r2SCAN predicts that In at the Σ7 (321)/[-111] symmetric tilt GB in bcc Mo (Mo substitutional site, 2.3 Å off the boundary plane, 1 solute/0.93 nm²) (remark: this method missed its lab check) has a segregation energy from substitutional solution in bulk molybdenum (negative when the solute is bound) of -0.46 eV.

one-shot HSE06 on r2SCAN+rVV10 orbitals and geometries gives a freestanding (112)-oriented tetragonal HfO<sub>2</sub> (P42/nmc) thin film with a thickness of 8 cation layers (indexed with a = 3.6 Å, b = 3.6 Å, c = 5.2 Å, 2 × (O → 2 F) per 36 Å² surface cell on each side) (remark: not checked against measurements; the bare film is only metastable; it may have no barrier to the lower form; only metastable) a reaction energy ΔE<sub>r</sub> of the pristine film with HF, releasing H<sub>2</sub>O, per O replaced by 2 F (negative if favourable) of -2.701 eV and a change in ionization potential relative to the bare film (from the bulk VBM, averaged over both surfaces) of 3.29 eV.

G0W0@ωB97X-D3(BJ)//ωB97X-D3(BJ) predicts that gaseous HNMe2 (name: dimethylamine) (remark: not checked against measurements) has a binding energy of occupied level 8, counted from the highest, with levels of like energy grouped of 21.0 eV, a binding energy of occupied level 9, counted from the highest, with levels of like energy grouped of 23.0 eV and a binding energy of occupied level 10, counted from the highest, with levels of like energy grouped of 28.2 eV.

transition-state theory on rev-vdW-DF2//r2SCAN+rVV10 predicts that the reaction SiCl2* → SiCl* + Cl* (decomposition of an adsorbed fragment; the group's Cl moves to a surface Si atom that is two bonds from its site) bridging the two atoms of one dimer (Si and Si) on otherwise clean Si<sub>0.5</sub>Ge<sub>0.5</sub>(001)-(2×1) coherently strained to Si (−2.0% strain) (cell cross-section 2.36 nm² parallel to the surface) (remark: r2SCAN+rVV10 missed its lab check on barriers; may be too high, as neighbouring dimers tilt alike at a saddle; one random arrangement of the alloy) has a log₁₀ of the first-order rate constant for barrier crossing at 400 °C, in s⁻¹ of 10.1, a log₁₀ of the first-order rate constant for barrier crossing at 600 °C, in s⁻¹ of 10.7, a log₁₀ of the first-order rate constant for barrier crossing at 800 °C, in s⁻¹ of 11.1 and a log₁₀ of the first-order rate constant for barrier crossing at 1000 °C, in s⁻¹ of 11.3.